(11-24) grain boundary in Ru with a vacancy at the expanded site; r²SCAN; excess volume: 0.677 Å; specific resistance: 0.66 fΩ m²
(11-23) GB in Ru (configuration 2) with interstitial O at site 1; r²SCAN; excess volume: 0.499 Å; specific resistance: 0.808 fΩ m²
a Σ7(123) grain boundary in Cu with O for its roomy atom and its tight atom taken out; r²SCAN; excess volume: 0.522 Å; specific resistance: 0.726 fΩ m²
Ru (10-13) GB with O_i (site 1) + C_Ru (loose site) + S_Ru (tight site); r²SCAN; excess volume: 1.88 Å; specific resistance: 1.365 fΩ m²